V_O in amorphous In-Ga-O (In:Ga = 1:2 at. ratio) by HISS (remark: a learned potential made the glass; leaves out levels buried in the valence band; some of its traps are shallow in r2SCAN, and may ionise in a larger cell) → SD over sites of the filled KS defect level, q = 0 0.54 eV
H_i defect in amorphous In-Ga-Zn oxide, cation ratio In:Ga:Zn = 1:1:2 by r²SCAN (remark: a learned potential made the glass; not checked against measurements; leaves out levels buried in the valence band; some of its traps are shallow in r2SCAN, and may ionise in a larger cell) → standard deviation over sites of the filled Kohn-Sham defect level (charge -1, as a hydroxyl beside two trapped electrons) 0.31 eV
interstitial H in amorphous Ga-Zn oxide (Ga:Zn = 1:2) by HSE (remark: a learned potential made the glass; not checked against measurements; leaves out levels buried in the valence band; some of its traps are shallow in r2SCAN, and may ionise in a larger cell) → standard deviation over sites of the filled Kohn-Sham defect level (charge -1, as a hydroxyl beside two trapped electrons) 0.44 eV
H at an O vacancy site in amorphous In Zn oxide with In and Zn in the atomic ratio 1:2 by r²SCAN (remark: a learned potential made the glass; not checked against measurements; leaves out levels buried in the valence band; some of its traps are shallow in r2SCAN, and may ionise in a larger cell) → SD over sites of the filled KS defect level, q = -1 0.28 eV
interstitial hydrogen in amorphous InGaZnO₄ quenched at 3 K/ps by r²SCAN (remark: a learned potential made the glass; not checked against measurements; leaves out levels buried in the valence band; some of its traps are shallow in r2SCAN, and may ionise in a larger cell) → standard deviation over sites of the filled Kohn-Sham defect level (charge -1, as a hydroxyl beside two trapped electrons) 0.36 eV
interstitial H in amorphous In-Ga oxide (In:Ga = 2:1) by r²SCAN (remark: a learned potential made the glass; not checked against measurements; leaves out levels buried in the valence band; some of its traps are shallow in r2SCAN, and may ionise in a larger cell) → standard deviation over sites of the filled Kohn-Sham defect level (charge -1, as a hydroxyl beside two trapped electrons) 0.31 eV
V_O in amorphous In-Zn-O (In:Zn = 1:5 at. ratio) by DD-PBE0 (remark: a learned potential made the glass; may be too deep; leaves out levels buried in the valence band; some of its traps are shallow in r2SCAN, and may ionise in a larger cell) → SD over sites of the filled KS defect level, q = 0 0.40 eV
interstitial H in amorphous Ga2O3 by DD-PBE0 (remark: a learned potential made the glass; not checked against measurements; leaves out levels buried in the valence band; some of its traps are shallow in r2SCAN, and may ionise in a larger cell) → standard deviation over sites of the filled Kohn-Sham defect level (charge -1, as a hydroxyl beside two trapped electrons) 0.55 eV
interstitial H in amorphous In-Ga-Zn oxide (In:Ga:Zn = 2:1:2) by HSE (remark: a learned potential made the glass; not checked against measurements; leaves out levels buried in the valence band; some of its traps are shallow in r2SCAN, and may ionise in a larger cell) → standard deviation over sites of the filled Kohn-Sham defect level (charge -1, as a hydroxyl beside two trapped electrons) 0.42 eV
V_O in amorphous Ga-Zn-O (Ga:Zn = 1:1 at. ratio) by r²SCAN (remark: a learned potential made the glass; probably too shallow; leaves out levels buried in the valence band) → SD over sites of the filled KS defect level, q = 0 0.28 eV
V_O in amorphous Ga-Zn-O (Ga:Zn = 5:1 at. ratio) by HISS (remark: a learned potential made the glass; leaves out levels buried in the valence band) → SD over sites of the filled KS defect level, q = 0 0.37 eV
an O vacancy holding one H in amorphous In-Zn oxide (In:Zn = 5:1) by HSE (remark: a learned potential made the glass; not checked against measurements; leaves out levels buried in the valence band; some of its traps are shallow in r2SCAN, and may ionise in a larger cell) → SD over sites of the filled KS defect level, q = -1 0.31 eV
O vacancy in amorphous In–Ga–Zn–O with a cation ratio In:Ga:Zn of 1:2:1 by HSE06 (relaxed in HSE06) (remark: a learned potential made the glass; probably too shallow; leaves out levels buried in the valence band) → SD over sites of the filled KS defect level, q = 0 0.30 eV
an O vacancy holding one H in amorphous Ga-Zn oxide (Ga:Zn = 2:1) by HSE (remark: a learned potential made the glass; not checked against measurements; leaves out levels buried in the valence band; some of its traps are shallow in r2SCAN, and may ionise in a larger cell) → SD over sites of the filled KS defect level, q = -1 0.37 eV
an O vacancy in amorphous Ga-Zn oxide (Ga:Zn = 1:5) by HISS (remark: a learned potential made the glass; leaves out levels buried in the valence band) → SD over sites of the filled KS defect level, q = 0 0.44 eV
H_i defect in amorphous In-Ga-Zn oxide, cation ratio In:Ga:Zn = 5:1:6 by DD-PBE0 (remark: a learned potential made the glass; not checked against measurements; leaves out levels buried in the valence band; some of its traps are shallow in r2SCAN, and may ionise in a larger cell) → standard deviation over sites of the filled Kohn-Sham defect level (charge -1, as a hydroxyl beside two trapped electrons) 0.33 eV
V_O in amorphous In-Zn-O (In:Zn = 2:1 at. ratio) by HISS (remark: a learned potential made the glass; leaves out levels buried in the valence band; some of its traps are shallow in r2SCAN, and may ionise in a larger cell) → SD over sites of the filled KS defect level, q = 0 0.42 eV